Computed values

The reaction [C4H10O3Si]H* + MoO2Cl2 → [C4H10O3Si]MoO2Cl* + HCl at a full inhibitor layer of butyltrihydroxysilane (bound by Si(nBu)(OH)3 + OH* → SiC4H11O3* + H2O; 3.6 per nm²), less one molecule per cell, on OH-terminated amorphous Al2O3 (7.2 OH nm⁻²) (1.11 nm² surface unit cell) was studied in HSE06-D3(BJ)//r2SCAN+rVV10 (remark: not checked against measurements; an unconfirmed saddle; one patch of a glass that a learned potential made; the reference layer relaxed to a lower form; the slab has a lower form), where its transition-state energy (relative to the separated reactants) equals -0.02 eV and its activation barrier (from the adsorbed state) equals 1.05 eV.